Simulation summary

- HfTa5C5 (C2/m): r2SCAN with the coupling to phonons Sommerfeld coefficient γ in r2SCAN 10.54 mJ/(mol K²)
- Tb4CuAl12 (Im-3m): r2SCAN with the coupling to phonons Sommerfeld coefficient γ in r2SCAN 14.06 mJ/(mol K²)
- Zr6PtPb (Pm-3): r2SCAN with the coupling to phonons Sommerfeld coefficient γ in r2SCAN 42.82 mJ/(mol K²)
- Zr3Mo3GeC5 (R3m): r2SCAN with the coupling to phonons Sommerfeld coefficient γ in r2SCAN 32.16 mJ/(mol K²)
- CaMo6S8 (R-3): r2SCAN with the coupling to phonons Sommerfeld coefficient γ in r2SCAN 68.93 mJ/(mol K²)
- TaNb6Al (R-3m): r2SCAN with the coupling to phonons Sommerfeld coefficient γ in r2SCAN 39.80 mJ/(mol K²)
- Hf6NbN7 (R-3): r2SCAN with the coupling to phonons Sommerfeld coefficient γ in r2SCAN 22.35 mJ/(mol K²)
- BaCd17Pb (R3m): r2SCAN with the coupling to phonons Sommerfeld coefficient γ in r2SCAN 29.18 mJ/(mol K²)
- Sc6SeS5 (P-3m1): r2SCAN with the coupling to phonons Sommerfeld coefficient γ in r2SCAN 20.74 mJ/(mol K²)
- Ti4SiN3 (P-3m1): r2SCAN with the coupling to phonons Sommerfeld coefficient γ in r2SCAN 11.06 mJ/(mol K²)
- Ta2V3Ge (P63/mmc): r2SCAN with the coupling to phonons Sommerfeld coefficient γ in r2SCAN 29.06 mJ/(mol K²)
- Hf3Be4C5 (R-3m): r2SCAN with the coupling to phonons Sommerfeld coefficient γ in r2SCAN 2.70 mJ/(mol K²)